DFT results

Formula & Space group & Case & Functional & Result \\
\hline
orthorhombic Ir$_2$Ni & Pnma & (001) face, 3.9 Å film & HISS & D(E) averaged from about 0.2 eV below to about 0.2 eV above E$_F$ 0.343 states/eV per atom; electron spin polarization in an energy window around E$_F$ -24.87 %; largest on-site spin moment 1.105 μ_B \\
monoclinic ordered CoSn$_{0.5}$Ge$_{0.5}$ & P2$_1$/c & (001) face, 5.4 Å film & PBEsol & D(E) averaged from about 0.2 eV below to about 0.2 eV above E$_F$ 1.010 states/eV per atom; electron spin polarization in an energy window around E$_F$ -34.07 %; largest on-site spin moment 1.207 μ_B \\
BaMnFeP$_2$ & - & (100) slab, about 8 Å thick, with Co for the outermost Mn & vdW-DF2 & D(E) averaged from about 0.2 eV below to about 0.2 eV above E$_F$ 0.606 states/eV per atom; electron spin polarization in an energy window around E$_F$ 2.03 %; largest on-site spin moment 1.885 μ_B \\
Y$_2$C (diyttrium carbide) & - & (001) slab, about 8 Å thick & r²SCAN & D(E) averaged from about 0.2 eV below to about 0.2 eV above E$_F$ 0.580 states/eV per atom \\
MnPd$_4$Cu$_4$ & - & (110) slab, about 11 Å thick (on the ordered crystal's own axes) & PBEsol & D(E) averaged from about 0.2 eV below to about 0.2 eV above E$_F$ 0.461 states/eV per atom; electron spin polarization in an energy window around E$_F$ 1.73 %; largest on-site spin moment 3.654 μ_B \\
tetragonal LaCoBN & P4/nmm & (100) face, 9.2 Å film & TASK & D(E) averaged from about 0.2 eV below to about 0.2 eV above E$_F$ 0.240 states/eV per atom \\
trigonal Zr$_3$MoAl$_2$N$_2$ & P3m1 & (11$\bar{2}$0) face, 7.9 Å film & BEEF-vdW & D(E) averaged from about 0.2 eV below to about 0.2 eV above E$_F$ 0.604 states/eV per atom \\
tetragonal Ti$_5$In$_2$Sn & I4/mmm & (100) face, 8.3 Å film & PBEsol & D(E) averaged from about 0.2 eV below to about 0.2 eV above E$_F$ 1.190 states/eV per atom \\
tetragonal ZrTa$_2$WC$_4$ & I$\bar{4}$m2 & - & PBEsol & D(E) averaged from about 0.2 eV below to about 0.2 eV above E$_F$ 0.343 states/eV per atom; G$_{Hill}$ 217.5 GPa; polycrystalline Young's modulus (Hill) 534.2 GPa; single-crystal elastic constant C11 722.3 GPa; single-crystal elastic constant C12 127.9 GPa; single-crystal elastic constant C13 123.1 GPa \\
Ti2TaIr & - & (110) film, about 9 Å thick, with Rh for the outermost Ir & PBEsol & D(E) averaged from about 0.2 eV below to about 0.2 eV above E$_F$ 0.992 states/eV per atom \\
orthorhombic CoPd$_2$ & Immm & (001) face, 12.1 Å film & PBEsol+SOC & D(E) averaged from about 0.2 eV below to about 0.2 eV above E$_F$ 1.106 states/eV per atom; largest on-site spin moment 2.054 μ_B; largest magnitude of the atomic orbital moment μ$_L$ 0.089 μ_B \\
orthorhombic Au$_3$Cu$_2$ & Immm & (001) face, 7.5 Å film & TM & D(E) averaged from about 0.2 eV below to about 0.2 eV above E$_F$ 0.307 states/eV per atom \\
KZrTe$_2$ & - & (11$\bar{2}$0) slab, about 8 Å thick (on the ordered crystal's own axes), with Cs for the outermost K & BEEF-vdW & D(E) averaged from about 0.2 eV below to about 0.2 eV above E$_F$ 0.586 states/eV per atom \\
NbIr & P21/m & (001) surface, 19.5 Å film & HSE06 & D(E) averaged from about 0.2 eV below to about 0.2 eV above E$_F$ 0.549 states/eV per atom \\
rhombohedral Mg$_3$Ni$_2$In$_2$ & R$\bar{3}$m & (0001) face, 13.9 Å film & BEEF-vdW & D(E) averaged from about 0.2 eV below to about 0.2 eV above E$_F$ 0.407 states/eV per atom \\
tetragonal Zr$_5$AlPb$_2$ & I4/mcm & (101) face, 7.4 Å film & HSEsol & D(E) averaged from about 0.2 eV below to about 0.2 eV above E$_F$ 0.605 states/eV per atom \\